First-principles data

We ran r²SCAN on vimsite (calcium metaborate dihydrate) and found that its high-frequency dielectric constant ε∞ (r2SCAN) is 2.62.

We ran r²SCAN on CaSi2B2O8 [Pnma, #62] and found that its high-frequency dielectric constant ε∞ (r2SCAN) is 2.70.

We ran r²SCAN on (NO2)8Ag(PF6)7F6 [Cmmm, #65] and found that its high-frequency dielectric constant ε∞ (r2SCAN) is 1.98.

When CuAl2PN4 [I-4, #82] is calculated with r²SCAN, the high-frequency dielectric constant ε∞ (r2SCAN) is 5.17.

When Ac2O2(CN2) [Cmce] is calculated with r²SCAN, the high-frequency dielectric constant ε∞ (r2SCAN) is 4.01.

When Cu2ZnHfTe4 [I-4, #82] is calculated with r²SCAN, the high-frequency dielectric constant ε∞ (r2SCAN) is 10.18.

When Ba4Al6O12(O2) [Cmc21] is calculated with r²SCAN, the high-frequency dielectric constant ε∞ (r2SCAN) is 2.67.

When CaSnF6 [Fm-3m, #225] is calculated with r²SCAN, the high-frequency dielectric constant ε∞ (r2SCAN) is 1.84.